the bands' velocities (r2SCAN, with PBEsol's spin-orbit correction) predicts that Hf3Te2 (space group #139) has a bare plasma frequency from the r2SCAN functional, after any correction for spin-orbit effects of 2.94 eV. r2SCAN+U gives CuMnO2 (space group C2/m) (remark: without scattering by spins) a lattice thermal conductivity along the a axis at room temperature from the Boltzmann transport equation with r2SCAN+U of 10.45 W/m·K, a lattice thermal conductivity along the b axis at room temperature (BTE, r2SCAN+U) of 28.74 W/m·K, a c-axis lattice thermal conductivity at room temperature from the Boltzmann transport equation with r2SCAN+U of 29.73 W/m·K, a largest eigenvalue of κ_lat (r2SCAN+U, phonon BTE, T = 300 K) of 30.42 W/m·K and an average lattice thermal conductivity of the isotopically pure crystal at room temperature (BTE, r2SCAN+U) of 23.39 W/m·K.